gas-phase reaction Zr(GeH3)Cl3 → ZrCl3 + GeH3 by PBE0-D3(BJ) => Zr-Ge bond length to the leaving ligand in the reactant 2.737 Å, sum of Wiberg-Mayer bond orders to the leaving ligand 0.91, relaxed bond stiffness (inverse compliance) of the bond being cleaved 113 N/m, sum of Bader atomic charges over the leaving ligand in the reactant -0.34 e, non-ZPE-corrected dissociation energy to fragments in their unrelaxed geometries 244 kJ mol⁻¹
W(CO)4* dissociation into W(CO)3* and CO* on W(110) by harmonic transition-state theory on optB88-vdW//rev-vdW-DF2 (remark: the same calculation in rev-vdW-DF2 missed its lab check on barriers; the barrier may be far too high, as the path may not begin at the reactant's lowest pose) => log10 of the forward rate coefficient in s⁻¹ at 200 °C 5.8, log10 of the forward rate coefficient in s⁻¹ at 300 °C 7.0, log10 of the forward rate coefficient in s⁻¹ at 400 °C 7.9, log10 of the reverse reaction rate per site in s⁻¹ at unit coverages and 300 °C 8.7
P at the coincidence interface of Rh(111) with N-terminated WC-type TaN(0001), one solute atom per 1.00 nm², matched at 16:13 surface cells, rotated by 13.9°, TaN strained by 1.5% and 1.5% by RPBE (remark: the same calculation in r2SCAN missed its lab check; an idealized interface, with no sites tried inside the TaN; the fracture surfaces are metastable) => change in ideal work of separation per segregant atom, Rice-Wang thermodynamic model, segregant on the TaN fracture surface (negative if embrittling) 0.49 eV
gas-phase dissociation AcOnBu → CH3CH2CH2CH2O + CH3CO, parent molecule: butyl acetate by r2SCAN-D4//ωB97X-D3(BJ) (remark: not checked against measurements) => bond dissociation energy (BDE) at 0 K 3.99 eV
bare Co(0001) surface, F atom (bonded to 3 Co of the surface) of reacted MoF6 (split into F5Mo (on Co) and F (on Co)), surface concentration Γ = 1.19 nm⁻² by PBEsol ΔSCF on r2SCAN+rVV10 geometries (remark: not checked against measurements; other products may be lower) => F 1s core-level shift (CLS) from F bound to Mo in gas-phase MoF6 after conversion to the vacuum scale by adding the adsorbate-free surface's work function -4.27 eV
free-standing (-111) slab of monoclinic (P21/c) ZrO2 with 5 cation layers, H2O coverage of 3 per 44 Å² on each side by r2SCAN+rVV10 (remark: not checked against measurements; sensitive to the arrangement of H) => magnitude of the vacuum-level offset between the two faces 0.00 eV, ionisation energy minus that of the adsorbate-free film (taken from the bulk valence band edge, mean of both sides) -0.95 eV
a-SiO2 (4.1 OH/nm²), reaction O-H* + IMe → O* and (IMe·H)* (IMe = 1,3-dimethylimidazol-2-ylidene), supercell area 1.45 nm², p_gas = 10 Pa by transition-state theory on r2SCAN+rVV10 (remark: this method missed its lab check on sticking probabilities; no saddle was found; one patch of a glass that a learned potential made; the reference surface relaxed to a lower form; the slab has a lower form) => log10 of the forward turnover frequency in s⁻¹ at 250 °C, neglecting the reverse reaction 4.4
a-TiO2 (4.1 OH/nm²), H2 adsorbed on a full inhibitor layer of acetylacetone (enol) (bound by Hacac + OH* → C5H7O2* + H2O; 2.0 per nm²), 1.46 nm² of surface per supercell by optB88-vdW//r2SCAN+rVV10 (remark: r2SCAN+rVV10 missed its lab check on layers' densities and losses; one patch of a glass that a learned potential made) => energy of molecular adsorption, with negative values meaning bound -0.17 eV
the gas-phase reaction InMe2(CF3) → InMe2 + CF3 by r2SCAN-D4//PBE0-D3(BJ) (remark: not checked against measurements) => bond dissociation enthalpy (BDE) at 298 K 245.9 kJ mol⁻¹
rutile-type vanadium difluoride by rev-vdW-DF2 (remark: has imaginary modes; open d shells are described poorly without a U) => d_min(F-F) 2.613 Å, minimum F-V distance 2.072 Å, d_min(V-V) 3.272 Å
InGaZnO4 (indium gallium zinc oxide) (P2/m), Pt(Ga), ordered cations, spin moment of 1 μB in the 0 charge state and 0 μB in the -1 charge state by HISS => configuration coordinate displacement ΔQ for the 0/-1 transition 3.64 amu^½ Å, maximum atomic displacement between charge states 0 and -1 0.37 Å
bare α-Al2O3(0001), N atom (in C9H24HfN3; bonded to 2 C and Hf) of the adsorbed product of the step Hf(NEtMe)4 → Hf(NEtMe)3* + NEtMe*, coverage 0.73 per nm² by PBEsol ΔSCF on r2SCAN+rVV10 geometries (remark: not checked against measurements; the product may have lower forms) => ΔBE(N 1s) relative to N bonded to 2 C and 1 Hf in Hf(NEtMe)4(g) -0.14 eV
appearance of H⁺ from gaseous VH2 under electron impact (co-products: VH + 2 e⁻) by ωB97M-V//ωB97X-D3(BJ) (remark: not checked against measurements) => thermochemical threshold at 0 K 16.00 eV
the aqueous oxidation of the Si-Si bond of Si(SiH3)F2-SiH3 (a cluster model of silicon) by H2O2 with NH3, 3 further explicit waters, etchant at 1 mol/L, its parts already together, multistep oxidation by LC-ωPBE-D3(BJ)/SMD//B3LYP-D4 (remark: this method missed its lab check; the change with temperature is unreliable) => log10 of the reaction rate per bond in 1/s from the Eyring equation at 80 °C with the preassociated etchant complex at 1 M 5.1
Rh thermal ALD on Rh(111) with Rh(acac)(CO)2 as the precursor and SiH4 as the co-reactant, doses: 10 Pa for 2 s then 100 Pa for 10 s, with 5 s purges, acac: acetylacetonate by a mean-field microkinetic model on optB88-vdW//rev-vdW-DF2 (worse than guessing on published processes) (remark: this model missed its lab check; the model has no sink for the precursor's carbon, so any that stays limits growth; saturation is unsure, as dense layers rebuild the surface; unlimited, CVD-like growth from an endless supply of gas, with solid Si favoured) => net Rh growth per cycle at 200 °C 0.33 atoms/nm², net Rh growth per cycle at 300 °C 22 atoms/nm², net Rh growth per cycle at 400 °C 510 atoms/nm²
gas-phase reaction Al(CH3CH(CH3)O)(C2H5)2 → Al(C2H5)2(CH3) + CH3CHO by transition-state theory on ωB97M(2)//PBE0-D3(BJ) with Lindemann falloff (remark: the same calculation in ωB97M-V missed its lab check on main-group rates; the saddle lies below the separated products) => base-10 logarithm of the reaction rate constant in s⁻¹ at 300 °C in N2 at 100 Pa -2.1
the reaction SiI2* → SiI* + I* on Si-terminated ZrSi2(021) (axes c < a < b) by rev-vdW-DF2 (remark: this method missed its lab check; the top lies below the separated reactants or products) => activation barrier relative to the adsorbed reactant -0.05 eV, transition-state level on the energy profile, with the gas-phase reactant as zero -2.59 eV
gas-phase reaction ZnH(OEt) → ZnH2 + MeCHO by ωB97M(2)//PBE0-D3(BJ) (remark: not checked against measurements) => reaction enthalpy at 298 K 107.0 kJ mol⁻¹
silicon (111), monolayer hydrogen-terminated (one H per top Si atom), after 2.6 H per nm² are replaced by iodine, reaction H(surface) + HI(g) → I(surface) + H2(g), periodic surface cell, 1.15 nm² in area by RPBE//r2SCAN+rVV10 (remark: r2SCAN+rVV10 missed its lab check on metals) => cumulative average reaction energy up to this coverage, starting from zero -0.67 eV, interval-averaged reaction energy (coverage from 0.9/nm² to the current coverage) -0.66 eV
Si0.5Ge0.5(100) 2×1 with a single H bonded to each dimer atom, etch step (*Ge)2GeH2 + H(g) → (*Ge)GeH3 + *Ge• (H• breaking the Ge-Ge back bond; once the site has reacted with 1 H2), periodic surface cell, 1.22 nm² in area by r2SCAN+rVV10 (remark: this method missed its lab check on barriers; no saddle was found; one random arrangement of the alloy; semilocal DFT tends to lower or remove radicals' barriers) => forward activation energy, relative to the initial state (IS) 0.00 eV
titanium impurity at the CSL Σ9 (114)[1-10] symmetric tilt boundary in fcc copper, 1 solute atom per 1.08 nm² by PBEsol (remark: only its sign in r2SCAN was checked against measurements) => change in ideal work of separation per segregant atom, Rice-Wang thermodynamic model, segregant remaining at its as-fractured site (negative if embrittling) 0.40 eV
Al2Lu (Fd-3m), Al(Lu) by LAK + defect scattering theory (remark: not checked against measurements) => dρ_0/dc (c → 0) 19.8 μΩ cm per at.%
SiHBr3(ads) on NbSi2(10-12) with Si termination by rev-vdW-DF2 (remark: some starts fell apart, so it may be short-lived) => ΔE_ZPE upon adsorption -0.01 eV, q_ads (Bader) -0.07 e, adsorption-induced work function change at a coverage of one adsorbate per 1.53 nm² -0.11 eV, highest adsorbate normal-mode frequency (harmonic approximation) 1981 cm-1
GaN with dual cation substitution by Ca (8.33%) and Hf (8.33%) in the layered-hexagonal (h-BN-type) phase, layers held planar, fully relaxed, single Ga40Ca4Hf4N48 SQS by r2SCAN (remark: not checked against measurements) => energy referenced to the wurtzite polymorph 349.7 meV per formula unit